First-principles data

When trigonal In2AlAs2Sb (space group P3m1) (-2.4% equibiaxial strain in (0001)) is calculated with DFT-r2SCAN, the energy relative to the unstrained cell is 12.61 meV/atom and the mean in-plane stress, positive in tension is -3.019 GPa. When tetragonal W3MoO12 (tungsten molybdenum oxide) (space group P4) (-1% equibiaxial strain in (001)) is calculated with PET-OMAD-S (machine-learned potential), the energy relative to the unstrained cell is 1.301 meV/atom and the mean in-plane stress, positive in tension is -1.567 GPa.